VCrH (space group Cm, monoclinic), (010) surface, thickness t = 5.8 Å by GGA-PBE (remark: doubtful) → surface energy 2.53 J/m²
RhNi (space group P-6m2) by GGA-PBEsol → lattice constant a 2.619 Å, lattice constant c 4.131 Å, density 10.93 g/cm³, mean distance to the nearest neighbour 2.560 Å, mean distance from Ni to its 12 nearest neighbours 2.590 Å
Cd2SeTe (space group R3m), S substituting for Se, 1 in 7 by GGA-PBE → calculated gap between filled and empty levels 0.154 eV
MgTe, (10-10) film, about 12 Å thick by LAK → electron affinity 2.96 eV
Mn$_2$AsPS$_6$, two-dimensional structure by BLYP → magnetic moment 0.40 μB per atom
In$_2$GaAlO$_6$ (space group Cm, monoclinic), neutral O vacancy (VO) (site 1 of 6), 30-atom supercell, referenced to the pure elements by MACE-MPA-0 (machine-learned potential) → formation energy 4.68 eV
Sn2SiGe3 (space group P3m1) by GGA-PBEsol → bulk modulus 59 GPa
Mn$_2$FeNi (space group P4/mmm, tetragonal), (110) surface, thickness t = 8.0 Å by GGA-PBEsol (remark: doubtful) → magnetic moment 1.54 μB per atom
TiMoSe4 (space group P-6m2) by rev-vdW-DF2 → density of states within about 0.4 eV of the Fermi level 0.281 states/eV per atom
α-quartz germanium(IV) oxide, neutral O vacancy (VO), 27-atom cell, O-rich growth conditions by PW91 (remark: doubtful: it includes the strain energy of another functional's geometry) → formation energy 2.79 eV
ordered Ga$_{0.25}$Al$_{0.75}$N (space group P3m1, trigonal), (11$\bar{2}$0) surface, thickness t = 7.8 Å by PBE+D4 (remark: doubtful: it includes the strain energy of another functional's geometry) → surface energy 2.57 J/m²
ordered Hf$_{0.5}$Zr$_{0.5}$C (space group P4/mmm, tetragonal), neutral C vacancy (VC) (next to 2 Hf and 4 Zr), 32 atoms/cell by GGA-PBE → density of states within about 0.4 eV of the Fermi level 0.206 states/eV per atom
ordered InP$_{0.5}$As$_{0.5}$ (space group R$\bar{3}$m, rhombohedral), (11$\bar{2}$0) surface, thickness t = 3.9 Å by r2SCAN meta-GGA → mean distance to the nearest neighbour 2.543 Å, distance between the film's outermost nuclei 2.458 Å, shortest distance between two atoms 2.521 Å
BaPbTi$_2$O$_6$ (space group I4mm, tetragonal), F incorporated on the O sublattice (FO) (next to 1 Ti), site fraction 1/18 by GGA-PBE (remark: doubtful) → net spin moment of the cell 0.111 μB, largest spin moment on one atom 0.044 μB
phase III nitrate of potash, (11$\bar{2}$0) surface, thickness t = 8.3 Å by GGA-PBE → ionization energy 5.92 eV
Ga$_7$AlP$_2$As$_6$ (space group R3, rhombohedral), neutral Al antisite on the Ga site (AlGa) (site 2 of 3), 32-atom supercell, referenced to the pure elements by PBE+D3(BJ) (remark: doubtful: it includes the strain energy of another functional's geometry) → formation energy -0.24 eV
silicon(IV) oxide (space group P2$_1$, monoclinic), (100) surface, thickness t = 13.0 Å by DFT-LDA → ionization energy 7.15 eV; vs experimental value: SiO2 (amorphous): ionisation energy 9.4 eV
Ni2MnFe (space group P4/mmm), (110) surface, 7.4 Å film by WC → magnetic moment 1.97 μB per atom
AuCu$_2$Sn (space group Ama2, orthorhombic), (100) surface, thickness t = 4.4 Å by GGA-PBE → mean distance to the nearest neighbour 2.663 Å, distance between the film's outermost nuclei 2.437 Å, shortest distance between two atoms 2.552 Å
ordered Si$_{0.5}$Ge$_{0.25}$Sn$_{0.25}$ (space group P3m1, trigonal), (11$\bar{2}$0) surface, H-terminated 8.1 Å slab by DFT-LDA → calculated band gap 1.37 eV
scheelite-type silver(I) perrhenate, (001) surface, thickness t = 14.5 Å by BLYP (remark: doubtful: it includes the strain energy of another functional's geometry) → surface energy 0.07 J/m²
LaMn$_2$Si$_2$ (space group I4/mmm, tetragonal), (101) surface, thickness t = 3.8 Å by SevenNet-0 (machine-learned potential) → surface energy 1.51 J/m²
tantalum monophosphide (space group P$\bar{6}$m2, hexagonal), (11$\bar{2}$0) surface, thickness t = 11.6 Å by GGA-PBE → work function 4.17 eV
BaAl$_2$Si$_2$ (space group Pnma, orthorhombic), (010) surface, thickness t = 4.3 Å by revPBE → electron affinity 2.67 eV
InGaSbAs (space group R3m, rhombohedral), (11$\bar{2}$0) surface, thickness t = 4.3 Å by vdW-DF2 (remark: doubtful: it includes the strain energy of another functional's geometry) → surface energy 0.32 J/m²
rock-salt terbium monoselenide (space group Fm$\bar{3}$m, cubic), (110) surface, thickness t = 4.1 Å by GGA-PBEsol → surface energy 1.00 J/m²
hcp nickel, (0001) surface, thickness t = 10.0 Å by GGA-PBEsol → density of states within about 0.2 eV of the Fermi level 1.977 states/eV per atom, spin polarisation near the Fermi level -82.83 %, largest spin moment on one atom 0.657 μB
ordered Mg$_{0.5}$Zn$_{0.5}$F$_2$, (100) surface slab, film thickness ca. 13 Å, Miller indices {110} referred to the underlying tetragonal lattice by GGA-PBE → ionization energy 9.00 eV
CdHg$_2$STe$_2$ (space group P3m1, trigonal) by GGA-PBE (remark: doubtful) → shear modulus (Hill average) 12.36 GPa, Young's modulus (Hill average) 33.52 GPa, elastic constant C11 57.72 GPa, elastic constant C12 32.08 GPa, elastic constant C13 25.66 GPa, elastic constant C33 67.10 GPa
Na2TaNbO6 (space group R-3), neutral Na-on-Nb antisite, 40-atom cell by GGA-PBEsol → calculated widest gap near the Fermi level 1.964 eV, calculated gap between filled and empty levels 0.000 eV
Al4GeO8 (space group C2/m) by GGA-PBE → calculated band gap 3.70 eV
α-calcium difluoride by WC → calculated band gap 7.01 eV; vs experimental value: band gap 12.0 eV (approximate value)